First-principles data

ordered RbBr0.5Cl2.5 [No. 166]; r2SCAN+rVV10; bulk elastic modulus 17 GPa
Cu3Ta7O19 [No. 2]; r2SCAN+U; bulk elastic modulus 223 GPa